First-principles data

BaTa/HfSiO4 stack
functional: r2SCAN with HSE06 band edges
remark: a learned potential made the glass; doubtful
p-type Schottky barrier: 5.255 eV